Within GFN1-xTB (tight binding), Ti4CN3 [Cmmm] is found to have a volume per atom of 9.4 Å^3/atom.
Within GFN1-xTB (tight binding), ordered Sn0.5Ge0.5 [R-3m] (+2.25% uniaxial strain along [11-20], other dimensions held) is found to have an energy relative to the unstrained structure of 4.271 meV atom⁻¹ and an applied uniaxial stress (σ > 0 for tension) of 2.111 GPa.
InGaAlP3 [P3m1] was studied in GGA-PBEsol (remark: without LO-TO splitting), where its highest optical phonon frequency at Γ equals 435 cm-1.
Sn5SiGe6 [P3m1] (+3% biaxial strain in the (11-20) plane) was studied in GGA-PBEsol, where its average in-plane stress (tensile positive) equals 3.196 GPa.
AgAl3 [Cmmm] (on the lattice of CuAl3) was studied in GGA-PBE, where its mean NN distance equals 2.746 Å and its average Ag-site bond length (12 nearest neighbors) equals 2.774 Å.
CdNi3O4 [Pm-3m] was studied in GGA-PBEsol (remark: doubtful), where its density of states within about 0.2 eV of the Fermi energy equals 0.609 states/eV per atom.
Mg2TiSiO6 [Cm] was studied in rigid-ion Morse (force field), where its lowest zone-centre optic mode frequency (negative when imaginary) equals 130.2 cm-1.
Within GGA-PBEsol, alpha-quartz BeF2 [P3121] is found to have a theoretical band gap of 8.17 eV.
ZrTe2 [Pa-3] was studied in DFT-LDA, where its bulk elastic modulus equals 74 GPa.
Within GGA-PBE, Al6PAs3Sb2 [P3m1] is found to have a directionally averaged hole effective mass (harmonic mean) of 0.260 m_e, a polycrystalline shear modulus in the Voigt-Reuss-Hill approximation of 34.92 GPa, a modulus of elasticity (Hill average) of 88.01 GPa, an elastic constant C11 of 111.7 GPa and an elastic constant C12 of 39.71 GPa.
Within HSE06@PBE, a 2D form of ordered InSe0.5S0.5 (remark: doubtful) is found to have an ionization potential of 6.78 eV.
Within GGA-PBEsol, Ba4ScSbTa2O12 [P4/mmm] (+2% uniaxial strain along [110]) is found to have a unit-cell edge length a of 5.884 Å, a unit-cell edge length c of 8.333 Å, a mass density of 7.312 g/cm3, a mean NN distance of 2.181 Å, a shortest bond length from Sc to its first coordination sphere of 2.001 Å and a distance from scandium to the furthest atom in its first coordination sphere of 2.213 Å.
MnNiAsBr [P3m1] (at 16 GPa) was studied in GGA-PBE, where its net magnetization equals 0.72 Bohr magnetons per atom.
ZrTi4N5 [I4/m] was studied in GFN1-xTB (tight binding), where its lowest zone-centre optic mode frequency (negative when imaginary) equals 183.2 cm-1.
Within rSCAN, a 2D form of platinum dioxide (PtO2) (+1.6% biaxial strain in its plane) is found to have an ionization potential of 7.35 eV.
Within GGA-PBEsol, GeSi4C [P3m1] is found to have a density of states within about 0.2 eV of the Fermi energy of 0.067 states/eV per atom.